Simulation summary

| compound | space group | case | functional | E_vac − E_CBM [eV] |
|---|---|---|---|---|
| trigonal ScFe₂F₉ | P3̄m1 | (011̄1)-oriented surface, terminated by a half layer of F over Fe₂ScF₆, from the bulk band edges | HSE06 hybrid DFT | 6.26 |
| monoclinic lanthanum oxysulphate | C2/c | (201̄)-oriented surface, terminated by 2 O over O, from the bulk band edges | r2SCAN meta-GGA | 1.27 |
| triclinic FeNaKSi₄O₁₀ | P1̄ | (001)-oriented surface, terminated by O over O and NaFe, from the bulk band edges | HSE06 hybrid DFT | 2.18 |
| orthorhombic YBa₄SbO₈ | Cmmm | (101)-oriented surface, terminated by O over Ba₄YSbO₆, from the bulk band edges | HSE06 hybrid DFT | 0.01 |
| InAl2P3 | Cc | (010) surface, ending in InAlP over P, from the bulk band edges | HSE06 hybrid DFT | 3.66 |
| hexagonal beta-cuprous thiocyanate | - | (112̄0)-oriented surface, terminated by CuSCN over CuSCN, from the bulk band edges | r2SCAN meta-GGA | 2.72 |
| monoclinic Zn₂CdSe₃ | Cc | (331̄)-oriented surface, terminated by Zn2CdSe3 over Zn2CdSe3, from the bulk band edges | HSE06 hybrid DFT | 4.16 |
| Be4TeO7 | F-43m | (110) surface, ending in half a plane of Be2O4 over Be2TeO3, from the bulk band edges | r2SCAN meta-GGA | 6.17 |